Computed values

r2SCAN+D3(BJ) run on C14H24Sn2 [C2/m, #12] (remark: doubtful) finished: directionally averaged hole effective mass (harmonic mean) = 2.488 m_0
PBEsol run on Mn2SeTe [P3m1] (remark: not the ground state) finished: V/N = 27 A^3/atom
MACE-MPA-0 (machine-learned potential) run on Y2CoRu2 [Immm] finished: lowest q = 0 optical phonon frequency ν_opt (minus sign if imaginary) = 63.55 cm^-1
r2SCAN run on zinc oxide, +2.4% biaxial strain in the (10-10) plane finished: directionally averaged hole effective mass (harmonic mean) = 0.578 m_0, strain-induced change in total energy = 8.374 meV/atom, average in-plane stress (σ_xx + σ_yy)/2 (tensile > 0) = 4.795 GPa [lab value: unstrained ZnO (wurtzite, P63mc): hole mass = 0.59 m_e]
MS-PBEl run on Sc3RuIr2Ga3 [P-62m] (remark: doubtful: it includes the strain energy of another functional's geometry) finished: formation energy per atom = -0.8 eV atom⁻¹
r2SCAN+D3(BJ) run on Sc2BiSbSe6 [Cm], +4.5% shear strain between [001] and [010] finished: average electron effective mass = 0.57 m_0
r2SCAN run on C5 Si2 Ta2 Ti1 [P3m1, #156], P3m1 order with 30% unlike pairs finished: D(E) averaged from about 0.4 eV below to about 0.4 eV above E_F = 0.260 states/eV per atom, energy relative to the P3m1 ordering with 20% unlike pairs = 17.84 meV/atom
r2SCAN+rVV10 run on La2PdPtGa4Al8 [I4/mmm] finished: V/N = 19 A^3/atom
LDA run on Ag1 Ba1 O4 P1 [P-421m, #113] (remark: doubtful: it includes the strain energy of another functional's geometry) finished: formation energy per atom = -2.3 eV atom⁻¹
MACE-MPA-0 (machine-learned potential) run on Hf8Ta [I4/mmm] finished: bulk modulus B = 120 GPa
PBEsol run on C1 Mo1 N3 Zr3 [P4/mmm, #123] (remark: without LO-TO splitting) finished: maximum zone-center phonon frequency (no LO-TO splitting) = 577 cm^-1
rSCAN run on Mn3 O6 W1 [R-3, #148] (remark: not the ground state; doubtful) finished: average electron effective mass = 1.80 m_0
HSE06 run on As1 Ga5 N2 P2 [Imm2, #44] finished: computed electronic band gap = 1.3 eV
r2SCAN run on O1 Sb1 Se1 [I4/mmm, #139] finished: formation energy per atom = -0.7 eV atom⁻¹
LDA run on Mo1 S2 Se4 V2 [P3m1, #156] finished: D(E) averaged from about 0.2 eV below to about 0.2 eV above E_F = 0.681 states/eV per atom, largest local magnetic moment (spin contribution) = 0.001 Bohr magnetons, spin polarisation near the Fermi level = -6.07 %
LDA run on In1 Mg1 Zn1 [C2/m, #12] finished: D(E) averaged from about 0.2 eV below to about 0.2 eV above E_F = 0.345 states/eV per atom